DFT results

hexagonal Nb2Cr3Si [#194] by r2SCAN meta-GGA -> bare conduction-electron plasma energy E_p 2.71 eV, energy of the lowest-lying plasmon 21.26 eV, solar absorptance α_s (opaque) 37 %, luminous transmittance of a 10 nm thick film 13 %, width of the energy range where the principal components of Re ε differ in sign 0.00 eV, interband ε_2 averaged over 800–2500 nm 56
orthorhombic BaAu3 [#47] by r2SCAN meta-GGA -> 450 nm reflectance 43 %, 550 nm reflectance 47 %, 633 nm reflectance 46 %, 650 nm reflectance 46 %
ScS [P63/mmc] by r2SCAN meta-GGA -> principal component of the electric field gradient at the scandium site -0.89 ×10²¹ V/m², asymmetry parameter η of the Sc EFG tensor 0.00, absolute value of eQV_zz/h at the scandium nucleus 4.75 MHz, frequency of the uppermost Sc NQR line 1.02 MHz
trigonal Cs3NaCr2Br9 [#164] by r²SCAN+U+rVV10 -> mean Bader atomic volume of cesium 36.7 Å^3, mean Bader atomic volume of sodium 8.9 Å^3, mean Bader atomic volume of chromium 11.2 Å^3, mean Bader atomic volume of bromine 35.6 Å^3